First-principles data

r²SCAN+rVV10 gives one Kr atom in amorphous SiO2 with one OH group to six Si (modelled as Si36O75H6) (at one cell's bottleneck, in a ring of 12 Si and 12 O atoms, centred 2.28 Å from the nearest atom of the undisturbed glass, closest contact Kr to O 2.83 Å, at the transition state) (remark: the glass is a bond-switching model) a harmonic vibrational frequency of the guest's highest mode with the glass atoms frozen of 150 1/cm and a 2nd highest harmonic normal-mode frequency of the gas species with the glass network fixed of 100 1/cm.
scalar-relativistic LDA predicts that an isolated pair of neutral Ti and Fe atoms (lowest electronic state found, head-on collision, by centre-of-mass energy) (remark: not checked against measurements) has a r_min(E = 1 eV) of 1.278 Å, a r_min(E = 3 eV) of 1.249 Å, a r_min(E = 10 eV) of 1.175 Å, a r_min(E = 30 eV) of 1.053 Å, a r_min(E = 100 eV) of 0.865 Å and a r_min(E = 300 eV) of 0.684 Å.
ωB97M-V/SMD//B3LYP-D4 with no outer waters gives the aqueous half-reaction [TeOF5]⁻ + 2 H⁺ + 2 e⁻ ⇌ [TeF5]⁻ + H2O (remark: this method missed its lab check; the method's mean absolute error on like measurements is 0.49 V) a standard half-cell reduction potential versus SHE of 1.37 V.
PBEsol predicts that layered hexagonal (held flat) Ga0.75Sc0.25N with La on 4.17% of the cation sites (stress-free, one quasi-random Ga34Sc12La2N48 cell) (remark: not checked against measurements) has a cell length a of 3.454 Å and a unit-cell parameter c of 4.626 Å.
LAK + Landauer transport gives the Σ73 (1 1 12)[1-10] symmetric tilt grain boundary in bcc Ta (remark: the same calculation in r2SCAN missed its lab check) an areal resistance of 0.568 fΩ m², an average electron reflection coefficient of 49.0 % and an areal Landauer conductance of 0.8623 ×10¹⁵ S/m².
HSE06-D3(BJ)//r²SCAN+rVV10 predicts that the reaction [C5H7O2]* + MoCl5 → Cl* + [C5H7O2]MoCl4* at a full inhibitor layer of acetylacetone (enol) (bound by Hacac + OH* → C5H7O2* + H2O; 2.0 per nm²) on amorphous TiO₂ surface bearing 4.1 OH groups per nm² (1.46 nm² supercell) (remark: not checked against measurements; from a constrained structure, not a true saddle; one patch of a glass that a learned potential made; the constraint may raise the top) has a ΔETS (vs. separated reactants) of -0.71 eV and an activation barrier relative to the adsorbed state of 0.42 eV.
PBE0-D3(BJ)//ωB97X-D3(BJ) predicts that the gas-phase dissociative ionization e⁻ + Hf(OMe)4(NHMe2) → Hf(OMe)4⁺ + HNMe2 + 2 e⁻ (remark: not checked against measurements) has a minimum energy thermochemically required for the reaction at 0 K of 9.64 eV.
ωB97M-V/SMD//B3LYP-D4 predicts that the formation of SiH₃(OH) and GeF₃(OH) from H₂O and GeF₃(OSiH₃) in aqueous solution (pure water as a continuum only, non-dissociated solutes at 1 mol/L) (remark: checked against only a few measurements) has a ΔG at 25 °C of -7.8 kJ/mol and a reaction electronic energy of 5.5 kJ/mol.
r2SCAN gives antifluorite dirhodium phosphide (remark: not checked against measurements) an electron-phonon coupling constant λ of 0.183, an electron–phonon transport coupling parameter of 0.171 and a logarithmic mean phonon energy, ω_log of 19.8 meV.
scalar-relativistic r²SCAN predicts that an isolated neutral Ga–Zr atom pair (lowest electronic state found, unrestricted calculation) has a net number of unpaired spins at a separation of 2.2 Å of 5 and a net number of unpaired spins at a separation of 2.4 Å of 5.
harmonic transition-state theory on optB88-vdW//rev-vdW-DF2 gives Al(CH₃)₂Cl(ads) → Al(CH₃)₂(ads) + Cl(ads) on θ-CuAl₂(001) (Al termination, N precoverage 10.9 nm⁻²) (surface cell area 1.46 nm²) (remark: the same calculation in rev-vdW-DF2 missed its lab check on clean surfaces' barriers; the surface itself rearranges; may include a further rebuilding of the surface) a log10 of the forward rate constant in s⁻¹ at 200 °C of 4.3, a log10 of the forward rate constant in s⁻¹ at 300 °C of 5.9, a log10 of the forward rate constant in s⁻¹ at 400 °C of 7.0 and a log10 of the reverse rate constant in s⁻¹ at 300 °C, per site at unit coverages of 12.8.
HSE06 on r²SCAN geometries predicts that a Ga atom (bonded to 4 O; 2.55 Å from the defect) at interstitial H (charge -1; as a hydroxyl; nearest metals In at 2.4 Å, In at 2.5 Å, Ga at 2.6 Å, Zn at 2.7 Å and Zn at 2.8 Å) in amorphous In-Ga-Zn oxide (In:Ga:Zn = 3:1:2) (remark: such values missed their lab check; a learned potential made the glass; metals trap two of the electrons, and in HSE06 such forms are almost never as stable as charge +1) has a ⁷¹Ga quadrupole coupling C_Q (eQV_zz/h) of -12.8 MHz.
rev-vdW-DF2 gives an ordered monolayer of the sulfonic acid C12H26O3S (R-SO3H → RSO3* + H*, R = dodecyl, H* on a surface anion) on bare (-111) surface of the monoclinic polymorph of HfO₂ (2.29 molecules/nm², 1 per cell) a number of gauche dihedrals in the tail chains of 0 per cell, an average number of bonds to the surface of 2 per molecule and an average adsorbate–substrate bond length d(O–Hf) of 2.21 Å.
RPBE//r²SCAN+rVV10 predicts that the reaction SiCl2(g) + H* → SiHCl2* (insertion in a surface bond) at a surface Sn atom next to Ge on H-covered Ge(001)-2×1 (2.56 nm² cell) (remark: not checked against measurements) has an Ea from the adsorbed state of 0.35 eV, a relative energy of the transition state (zero = separated reactants) of 0.37 eV and a reverse barrier height Eb,rev of 1.72 eV.
r²SCAN+rVV10 predicts that the reaction Hf(NMe2)4 → C8H23HfN4* + H* (by C-H scission; Hf(NMe2)4 = tetrakis(dimethylamido)hafnium) at a full inhibitor layer of methanesulfonic acid (bound by MeSO3H → CH3SO3* + ½ H2; 6.1 per nm²), less one molecule per cell, on W (110), bare (1.48 nm² supercell) (remark: an unconfirmed saddle; the inhibitors move aside, over an unknown barrier) has a TS bond length of the reacting C–H pair of 1.55 Å, a TS bond length of the reacting H–W pair of 1.95 Å and a TS bond length of the reacting C–W pair of 3.37 Å.
r2SCAN predicts that polar o-Hf₀.₅Zr₀.₅O₂ with 6.25% of the cations replaced by Sc and 1.56% of the O sites left vacant as compensation ((001) film with εxx = εyy = -3% in the film plane, one Hf₁₅Zr₁₅Sc₂O₆₃ SQS supercell, homogeneous reversal via space group Pbcm, O atoms traversing the cation planes) (remark: not checked against measurements) has a polarization switching barrier of 116.3 meV per formula unit, an energy offset of the reversed-polarization state from the starting state, without dopant migration of 2.4 meV per formula unit and a c-axis spontaneous polarization, half the polarization change on switching of 65.9 μC cm⁻².
r²SCAN+rVV10 predicts that a shorted capacitor of polar (Pca21) HfO2 (111) between Mo-ended MoN(0001) electrodes (6 cation planes thick, NiAs-type MoN strained to fit the film, abrupt single-domain model, polarization counted from cubic fluorite, planes counted from the interface that the polarization points away from) (remark: not checked against measurements; the electrode is strained by up to 5.9%) has an out-of-plane polar off-centering of cations relative to anions in cation plane 1 of 0.16 Å, an out-of-plane polar off-centering of cations relative to anions in cation plane 2 of 0.17 Å, an out-of-plane polar off-centering of cations relative to anions in cation plane 3 of 0.16 Å, an out-of-plane polar off-centering of cations relative to anions in cation plane 4 of 0.16 Å, an out-of-plane polar off-centering of cations relative to anions in cation plane 5 of 0.17 Å and an out-of-plane polar off-centering of cations relative to anions in cation plane 6 of 0.15 Å.
PBEsol (partly with r²SCAN force constants) + T-matrix and Boltzmann transport predicts that the Mg_Ga defect in GaP (gallium(III) phosphide) ([defect] = 1×10²⁰ cm⁻³, q = -1, ignoring scattering from mobile carriers) (remark: the same calculation in r2SCAN missed its lab check on dopants that give free carriers; the defect's scattering is probably a little low) has a lattice contribution to thermal conductivity at 300 K including boundary scattering with Lb = 20 nm of 7.02 W/m-K, a lattice contribution to thermal conductivity at 300 K including boundary scattering with Lb = 100 nm of 15.9 W/m-K and a lattice contribution to thermal conductivity at 300 K including boundary scattering with Lb = 1000 nm of 32.3 W/m-K.
r²SCAN-D4/SMD//B3LYP-D4 with no outer waters predicts that the aqueous conversion of [B(O2)(OH)3]²⁻ (tetrahedral, singlet, ligand bound by 1 O) to [BO2(HO2)]²⁻ (trigonal planar, singlet, ligand bound by 1 O, protonated at O) (balanced by liquid water; ligand, in any protonation state: peroxide) (remark: not checked against measurements) has a standard free energy change ΔG° at 25 °C of 1.4 kJ/mol.
r2SCAN gives H on O's site in a stack of amorphous Al2O3 between TiN(001) electrodes (1.9 Å from the electrode's outer plane at interface 1, at a site bonded to 3 Al + 1 Ti, 8.6×10¹³ per cm²) (remark: one site in one model; includes another atom's leaving its site; includes a wider rearrangement of the stack; not checked against measurements) a defect formation energy at the electrode Fermi level, referenced to H₂ and O₂ molecules of 6.07 eV.
LDA predicts that Be-substituted rocksalt MgO (1 Be_Mg per 16-f.u. cell) ((111) film clamped to the lattice of VN, space group Cm, pseudocubic axes a ≤ b ≤ c, single domain at 0 K and fixed strain) (remark: the same calculation in r2SCAN+rVV10 missed its lab check; r2SCAN+rVV10 misses the rise in permittivity seen in real (Be,Mg)O films) has a smallest principal value of the zero-frequency dielectric tensor of 9.00, an intermediate principal static dielectric constant of 9.12 and a static relative permittivity εr (maximum principal value) of 10.2.
PBEsol ΔSCF on r²SCAN+rVV10 geometries gives a C atom (in C9H23HfN2O; bonded to 3 H and N; 3.0 Å above the adsorbate-free surface's top heavy atom) of the adsorbed product of the step O-Hf(NEtMe)3* + iPrOH → O-Hf(NEtMe)2(OiPr)* + HNEtMe (earlier: Hf(NEtMe)4 binds at O-H and loses NEtMe as HNEtMe) on OH-terminated α-cristobalite SiO₂(101) bearing 4.9 single Si–OH groups per square nanometer (at a coverage of 0.61/nm²) (remark: its lab check passed, but had no case like this; the product may have lower forms) a BE(C 1s) relative to E_vac of the surface prior to adsorption (single-line experimental calibration) of 290.97 eV.
rev-vdW-DF2//r²SCAN+rVV10 predicts that the reaction [C2H3O2]* + Ru(EtCp)(dmpd) → dmpd* + [C2H3O2]Ru(EtCp)* (Ru(EtCp)(dmpd) = (2,4-dimethylpentadienyl)(ethylcyclopentadienyl)ruthenium) at a full inhibitor layer of acetic acid (bound by AcOH → C2H3O2* + ½ H2; 7.6 per nm²), less one molecule per cell, on Ru (0001), bare (1.57 nm² supercell) (remark: not checked against measurements; from a constrained structure, not a true saddle) has a ΔETS (vs. separated reactants) of 4.61 eV and an activation barrier relative to the adsorbed state of 5.07 eV.
optB88-vdW//rev-vdW-DF2 predicts that the formation of Al(CH₃CH(CH₂)CH₃)3Cl* and NiCl* from Al(CH₃CH(CH₂)CH₃)3* and NiCl₂* on the Al/Ni termination of NiAl(110) (remark: the same calculation in rev-vdW-DF2 missed its lab check; DFT didn't follow the whole path) has an energy barrier measured from the isolated adsorbed reactants of 0.59 eV.
ωB97M-V//ωB97X-D3(BJ) predicts that gaseous ZrCp(NH2)3 (name: triamido(cyclopentadienyl)zirconium) has a N 2p AO contribution to the ionized MO (vertical ionization) of 73 %, a C 2p AO contribution to the ionized MO (vertical ionization) of 18 %, a Zr 4d AO contribution to the ionized MO (vertical ionization) of 8 % and a root-mean-square (RMS) radius of the orbital from which the electron is removed in vertical ionization of 2.1 Å.
BEEF-vdW on rescaled rev-vdW-DF2 geometries predicts that N penetration into Rh(111) (5.3 nitrogen adatoms per square nanometer (3 per cell), all left on the surface but the most weakly bound, which moves from its best surface site to its best buried site no deeper than 2.15 Å) (remark: not checked against measurements) has a zero-point-exclusive overall barrier height of 1.81 eV.
CCSD(T)//ωB97X-D3(BJ) predicts that the gas-phase dissociation SeMe(CF3) → Se(CF3) + CH3 (remark: not checked against measurements) has a 0 K bond dissociation energy of 2.81 eV.
binary-encounter-Bethe (BEB) theory on Hartree-Fock orbitals with an ωB97M-V threshold gives gaseous Sn(tBu)(NMe2)2 (name: (tert-butyl)bis(dimethylamido)tin) (remark: not checked against measurements) an electron-impact ionisation rate coefficient for Maxwellian electrons at kT = 2 eV of 1.3e-15 m³/s, an electron-impact ionisation rate coefficient for Maxwellian electrons at kT = 3 eV of 7.7e-15 m³/s, an electron-impact ionisation rate coefficient for Maxwellian electrons at kT = 5 eV of 4.3e-14 m³/s and an electron-impact ionisation rate coefficient for Maxwellian electrons at kT = 10 eV of 2.1e-13 m³/s.
PBEsol on r²SCAN geometries predicts that an additional ruthenium atom in the amorphous La₂O₃ matrix (q = 0, ensemble mean over amorphous models, lowest-energy site in each) (remark: not checked against measurements; a learned potential made the glass; the glass settled further in some cells; this method may prefer other sites) has an E_sol vs. bulk Ru of 2.64 eV and a solution energy relative to an isolated Ru atom of -5.13 eV.
TASK predicts that a vacant O site near the interface of SiO₂ on 4H-SiC (0001) and (000-1) (0.7 Å into the amorphous SiO2 from interface 2, the C face, (000-1), of 4H-SiC against SiO2, at a site bonded to 1 C + 1 Si) (remark: one site in one model; the same calculation in HSE06 missed its lab check) has a defect effective U parameter centered on charge state 0 of 4.29 eV.
rev-vdW-DF2 gives the elementary step CH₂C(CH₂)CCH* → CH₂C(CH)CCH* + H* on the Ru/Si-terminated (110) surface of RuSi in the CsCl structure type (remark: this method missed its lab check) an activation energy from the adsorbed reactant of 0.78 eV.
PBEsol + Boltzmann transport with a constant mean free path predicts that K₂SnBi (Pbcm, no. 57) (structure optimized with r2SCAN, axes chosen so that b > a > c) (remark: the same calculation in r2SCAN missed its lab check; without dispersion, so weakly bound layers or chains may lie too far apart; so anisotropic that a polycrystal's value can lie far from the mean) has an apparent carrier density 1/(e·abs(⟨RH⟩)) at 295 K of 0.0650 ×10²² cm⁻³ and a Hall mobility per nm of mean free path at 295 K of 14.1 cm² V⁻¹ s⁻¹.